DFT-HSE06 run on gallium nitride, Ag(Ga) center, charge -1, spin 1/2, about C3v symmetry, nucleus: Ga with 4 N at 1.88 to 1.96 Å, 3.87 Å from the atom with the most spin, mean of 6 alike (remark: the isotropic part lacks core polarization) finished: isotropic hf interaction constant a of ⁶⁹Ga = -7.02 MHz, ⁶⁹Ga anisotropic hyperfine parameter b (A∥ = a + 2b) = 0.32 MHz
r2SCAN on HSE06 geometries run on monoclinic gallium oxide, nearest-neighbor Sn(Ga)–N(O) pair, charge +1, spin 1/2, on the Ga site with 6 O at a mean 2.00 Å and the O site with 3 Ga at a mean 1.87 Å, about Cs symmetry, nucleus: Ga with 6 O at 1.93 to 2.09 Å, 3.42 Å from the atom with the most spin (remark: the isotropic part lacks core polarization; in a test radical the isotropic part was over 25% off the all-electron value) finished: isotropic hf interaction constant a of ⁶⁹Ga = -6.44 MHz, ⁶⁹Ga anisotropic hyperfine parameter b (A∥ = a + 2b) = 0.38 MHz